Calculated properties

MgNiRh₄Ga₂ (space group P4/mmm, #123); r2SCAN meta-GGA; permittivity at 633 nm (ε1) -2.0; permittivity at 633 nm (ε2) 24
LaMgAg₂ (space group Fm3̄m, #225); r2SCAN meta-GGA; permittivity at 633 nm (ε1) -8.0; permittivity at 633 nm (ε2) 14